We ran r²SCAN-D4//PBE0-D3(BJ) on the gas-phase reaction Ir(EtCp)(CO)2 + H2 → IrH(CO)2 + EtCpH (remark: not checked against measurements; the saddle lies below the separated products; oxidative addition wasn't searched) and found that its ΔH^‡ at 298 K for one step, referenced to isolated reactants is 137.8 kJ mol⁻¹. We ran PW6B95-D3(BJ)//ωB97X-D3(BJ) on the gas-phase protolysis TaBr5 + HCl → TaBr4Cl + HBr (remark: the same calculation in ωB97M-V missed its lab check on activation energies) and found that its enthalpy of activation at 298 K (singlet pathway, from separated reactants) is 11.9 kJ mol⁻¹. We ran ωB97M-V//ωB97X-D3(BJ) on the formation of OsO$_{2}$(CH$_{3}$O)(OH) from OsO$_{4}$ and CH$_{4}$ via gas-phase addition (remark: not checked against measurements) and found that its enthalpy of activation at 298 K (singlet pathway, from separated reactants) is 178.5 kJ mol⁻¹. When the gas-phase reaction Ni(MeCp)2 + H2O → Ni(MeCp)(OH) + MeCpH is calculated with r²SCAN-D4//PBE0-D3(BJ) (remark: not checked against measurements; the saddle lies below the separated products; the barrier from the reactants' complex may be much higher), the ΔH^‡ at 298 K for one step, referenced to isolated reactants is 85.7 kJ mol⁻¹. When the gas-phase reaction RuCl3 + SiH4 → RuHCl2 + SiH3Cl is calculated with PBE0-D3(BJ) (remark: not checked against measurements; the reactants first form a complex; oxidative addition wasn't searched), the ΔH^‡ at 298 K for one step, referenced to isolated reactants is -27.4 kJ mol⁻¹ and the S(TS) − ΣS(separated reactants) at 298 K and 1 bar, one step is -142 J/(mol K). We ran ωB97M-V//ωB97X-D3(BJ) on the gas-phase protolysis IrF6 + CH3CH(CH3)OH → Ir(CH3CH(CH3)O)F5 + HF (remark: this method missed its lab check on activation energies; strong spin-orbit coupling is left out) and found that its quartet-path enthalpy barrier at 298 K measured from the separated reactants is 70.6 kJ mol⁻¹. When the gas-phase reaction WO2(OiPr)2 → WO2(OH)(OiPr) + propene is calculated with ωB97M(2)//PBE0-D3(BJ) (remark: not checked against measurements), the one-step enthalpy of the transition state relative to the reactants at 298 K is 211.8 kJ mol⁻¹. We ran r²SCAN-D4//PBE0-D3(BJ) on the gas-phase reaction Hf(MeCp)2Me(OMe) → Hf(MeCp)2HMe + HCHO (remark: not checked against measurements; the saddle lies below the separated products) and found that its one-step enthalpy of the transition state relative to the reactants at 298 K is 232.7 kJ mol⁻¹. We ran r²SCAN-D4//ωB97X-D3(BJ) on the gas-phase reaction Hf(CH3O)(MeCp)2(CH3) + Si(NH2)4 → Hf(NHSi(NH2)3)(CH3O)(MeCp)2 + CH4 (second reactant: a molecular model of an amino group; surface modeled: silicon nitride) (remark: not checked against measurements) and found that its enthalpy of activation at 298 K (singlet pathway, from separated reactants) is 67.0 kJ mol⁻¹. We ran r²SCAN-D4//ωB97M-V on the gas-phase reaction SiH3OC(CF3)(CHC(CF3)(O)) → SiHOC(CF3)(CHC(CF3)(O)) + H2 (remark: the same calculation in ωB97M-V missed its lab check on main-group barriers) and found that its Eyring activation enthalpy at 298 K (single step) is 237.0 kJ mol⁻¹. When the formation of MoO(NH$_{2}$)(OH)Br$_{2}$ from MoO$_{2}$Br$_{2}$ and NH$_{3}$ via gas-phase addition is calculated with PBE0-D3(BJ)//ωB97X-D3(BJ) (remark: not checked against measurements), the enthalpy of activation at 298 K (singlet pathway, from separated reactants) is 85.8 kJ mol⁻¹. When the gas-phase reaction HfBr4 + H2S → HfBr3(SH) + HBr is calculated with PBE0-D3(BJ) (remark: not checked against measurements; the saddle lies below the separated products; the barrier from the reactants' complex may be much higher), the ΔH^‡ at 298 K for one step, referenced to isolated reactants is 54.7 kJ mol⁻¹ and the S(TS) − ΣS(separated reactants) at 298 K and 1 bar, one step is -131 J/(mol K).